Simulation summary

formula; case; functional; remark; result
amorphous InGaZnO4 of low density (4.75 g/cm³); O atom (bonded to 2 Ga and 1 Zn at 1.81 to 2.00 Å), defect-free, quenched sample 8; r2SCAN meta-GGA; "such values missed their lab check; a learned potential made the glass"; "C_Q(¹⁷O) 4.94 MHz; electric field gradient asymmetry parameter 0.62"
isolated slab with 6 metal-atom layers built from bulk ferroelectric Pca21 HfO₂ in the (001) orientation; polar axis c, 1×2 cell, with 2 × (OH⁻ added on the positive face and H⁺ added on the negative face), doped with 2 Lu for Hf and 1 O vacancy per 52 Å² cell, dopants in the outermost cation layer at the polarization's positive face; LDA on r2SCAN+rVV10 geometries; "not checked against measurements; includes a lasting rearrangement of the host"; solution energy (taking up bixbyite Lu2O3 and giving off monoclinic HfO2) -0.061 eV per Lu
Ru(0001)/a-Al₂O₃/Ru(0001) stack; interface 1; GGA-PBEsol; "one small model of the interface; the same calculation in HSE06 failed its lab check on electron barriers"; E_F − E_VBM of the oxide 1.99 eV
4H-silicon carbide; Ta interstitial defect, 4H polytype, charge 0, spin 1/2, about C3v symmetry, nucleus: Si with 4 C at 1.78 to 2.01 Å and 1 Ta at 2.25 Å, 2.25 Å from the atom with the most spin, mean of 3 alike; HSE06 hybrid DFT; -; "local spin population from Voronoi analysis 0.022 electrons; s-orbital spin population in the atom's PAW sphere -0.001 electrons; local p-channel spin population (PAW-sphere projection) 0.004 electrons; d-orbital spin population in the atom's PAW sphere 0.005 electrons"
dissociation of MoO₂(HBr)(NH)* into MoO₂(NH)* and HBr* on Mo/N-terminated β-Mo₂N(001); -; harmonic transition-state theory on RPBE//rev-vdW-DF2; only an estimate, as no saddle converged; "log10 k_fwd (s⁻¹) at 200 °C 7.0; log10 k_fwd (s⁻¹) at 300 °C 8.1; log10 k_fwd (s⁻¹) at 400 °C 8.9; common logarithm of the rate constant of the back reaction in s⁻¹ per site, at 300 °C and unit coverages 7.8"
gas-phase reaction Hf(MeCp)2(CH3)2 + Si(NH2)4 → Hf(NHSi(NH2)3)(MeCp)(CH3)2 + MeCpH; "second reactant: a molecular model of an amino group; surface modeled: silicon nitride; MeCpH: 1-methylcyclopentadiene"; PBE0-D3(BJ)//ωB97X-D3(BJ); "not checked against measurements; another of the model's groups binds in the highest saddle, which may lie too low"; ΔH‡(298 K) relative to separated reactants on the singlet surface 79.0 kJ/mol
CHF₂CF₂ + H⁻ channel of DEA to gaseous CHF₂CHF₂; parent molecule: 1,1,2,2-tetrafluoroethane; ωB97M-V//ωB97X-D3(BJ); not checked against measurements; thermodynamic energy threshold E_thr at 0 K 3.62 eV
a shorted capacitor of polar (Pca21) ZrO2 (111) between Al(111) electrodes; 6 cation planes thick, fcc Al strained to fit the film, abrupt single-domain model, polarization counted from cubic fluorite, at the interface that the polarization points away from; r2SCAN+rVV10; not checked against measurements; "interface distance d from the film's terminal cations to the electrode's first atomic layer 3.13 Å; vertical buckling in the electrode's terminating layer at the interface 0.67 Å; areal charge density σ of the nearer electrode half from Bader analysis 2.93 e/nm²; mean O Bader charge (outermost O sites of the film) -1.45 e; maximum protrusion of film oxygen beyond the film's outermost cations 1.17 Å"
Hf₀.₅Zr₀.₅O₂:Al,Y (P21/c monoclinic), Al on 3.12% and Y on 3.12% of cation sites, compensating vacancies on 1.56% of O sites; stress-free, one quasi-random Hf15Zr15AlYO63 cell; r2SCAN+rVV10; -; "orientationally averaged static dielectric constant, clamped cell 18.4; smallest principal static relative permittivity, strain-clamped 15.6; middle principal static relative permittivity at fixed strain 19.3; largest principal static ε_r at constant strain 20.2"
short-circuited capacitor of (001)-oriented monoclinic Hf₀.₅Zr₀.₅O₂ (space group P21/c) with (110)-oriented molybdenum electrodes; 8 cation planes thick, ordered alloy, clamped to the polar phase's lattice, twofold axis a along the polar phase's long axis, bcc Mo strained to fit the film, abrupt single-domain model, at the narrower of its two interfaces; r2SCAN+rVV10; not checked against measurements; "Zr(film)–Mo(electrode) contacts per unit interface area 15.1 per nm²; minimum Zr(film)–Mo(electrode) interatomic distance d_min 2.96 Å; interatomic distance averaged over Zr(film)···Mo(electrode) contacts 3.49 Å"
lutetium- and fluorine-doped TiO₂ anatase (1 Lu in place of titanium and 1 F in place of oxygen in 8 formula units); lowest arrangement found, stress-free, space group Cmm2; r2SCAN+rVV10; not checked against measurements; "average length of the bonds to titanium 1.937 Å; effective coordination number of Ti 5.8; average length of the bonds to lutetium 2.161 Å; effective coordination number of Lu 5.8"
SiCl₂I* → SiCl₂* + I* step on the Si-terminated IrSi(011) slab (axes b < a < c); -; rev-vdW-DF2; not checked against measurements; Δ_rE for separately adsorbed species -0.63 eV
intermediate of the gas-phase silylation Ir(acac)(cod) + Si2H6 → Ir(SiH3)(cod) + SiH3OC(CH3)(CHC(CH3)(O)); "singlet, whose only reacting bonds are the old Ir-O and the new Ir-Si; acac: acetylacetonate, cod: 1,5-cyclooctadiene"; ωB97X-D3(BJ); -; "d(Si–O) for the bond formed by the reaction 2.80 Å; Mayer bond order (MBO) of the Si–O bond created during the reaction 0.03"
bare (0001) surface of α-Al₂O₃; "band of the antisymmetric Al-O stretch of O bonded to three Al and Hf (mixed with the skeletal bend at Al bonded to six O; one mode per cell) at the reacting site after the step HfCl4 → HfCl3* + Cl*, 1.4 nm² cell"; GGA-PBEsol; the product may have lower forms; d_avg of the bonds involved in the stretching mode 1.794 Å
amorphous SiO2 of ordinary density, built by bond switching; one NH3 molecule; transition-state theory on PBE0-D3(BJ) on r2SCAN+rVV10 geometries; "not checked against measurements; the glass is a bond-switching model; uncertain by an order of magnitude or more; a real film may be far more permeable; in some cells a lower path may be missing"; "dilute-gas permeability at 200 °C (log10 of the value in mol/(m s Pa), median of 5 cells) -21.4; dilute-gas permeability at 400 °C (log10 of the value in mol/(m s Pa), median of 5 cells) -19.7; dilute-gas permeability at 900 °C (log10 of the value in mol/(m s Pa), median of 5 cells) -17.8"
the gas-phase reaction AlH2(NCO) → AlH2 + NCO; -; a collision-limit estimate on ωB97M-V//PBE0-D3(BJ); not checked against measurements; "upper-bound log10 k(p→∞) at 200 °C, with k in s⁻¹ -39.9; upper-bound log10 k(p→∞) at 300 °C, with k in s⁻¹ -29.7; upper-bound log10 k(p→∞) at 400 °C, with k in s⁻¹ -22.6"